* MgCd2SSe2 in Imm2, -3.6% biaxial strain in the (001) plane: PET-OMAD-S (machine-learned potential) strain energy Es 9.461 meV/atom, average in-plane stress (σxx + σyy)/2 (tensile > 0) -1.701 GPa